Calculations on Ru(Me-amd)2(CO)2 adsorbed on Ru(10-15) precovered with 5.9 NH per nm² (1.69 nm² cell, Me-amd: N,N'-dimethylacetamidinate) with rev-vdW-DF2 (remark: this method missed its lab check on clean surfaces; the layer rearranges into a higher form than its reference, and a lower one may exist; an adsorbed state may be short-lived; the search may have missed a lower arrangement of the layer) yield a ΔE_ads relative to the clean surface (positive = weaker adsorption) of 2.78 eV.